Computed values

Within DFT (PBEsol), the band of the O-H stretch of hydrogen-bonded OH bonded to Si (one mode per cell) at the reacting site after the step Zn-O-H* + Hf(NMe2)4 → Zn-O-Hf(NMe2)3* + HNMe2 (earlier: ZnMe2 binds at O-H and loses Me as CH4, then H2O replaces the grafted group's Me with OH, releasing CH4) on SiO2(101) (α-cristobalite, 4.9 single silanols/nm²) (lateral cell size 1.6 nm²) (remark: the product may have lower forms) is found to have a mean length of the stretching bonds of 1.040 Å.